DFT results

Crystal	Symmetry	Method	Result
Ba2CeCu2Te5	C2/m	r2SCAN+rVV10	atomic volume 31.3 A^3/atom
Na2Fe(CO3)(PO4)	P21/m	r2SCAN+U shifted to the HSE06 gap	photon energy at which the direct absorption coefficient reaches 1 μm⁻¹ 4.00 eV; calculated absorption edge offset above Eg 0.43 eV; photon energy at which the direct absorption coefficient reaches 10 μm⁻¹ 4.72 eV; direct absorption coefficient at 589 nm 0.00 per μm; theoretical maximum power conversion efficiency of a 0.5 μm thick solar cell from direct absorption 0.2 %